First-principles data

compound  system  method  effective coordination number of O  mean bond length of O [Å]
monoclinic (P21/c) Hf0.5Zr0.5O2 with Y on 6.25% of the cation sites and compensating vacancies on 1.56% of the O sites  clamped to the polar phase's (111) plane at +2% biaxial strain, in its own lowest orientation, one quasi-random Hf15Zr15Y2O63 cell  r2SCAN+rVV10  3.4  2.131
Hf0.5Zr0.5O2:Ge (6.25 cat%) in the monoclinic P21/c phase  epitaxially strained to the (001) plane of the polar phase at 0% biaxial strain, in its own lowest-energy orientation, single Hf15Zr15Ge2O64 SQS  r2SCAN+rVV10  3.3  2.117